First-principles data

Tl4Ti3F13 in C2 was studied in r²SCAN+U, where its enthalpy of formation equals -2.98 eV/atom.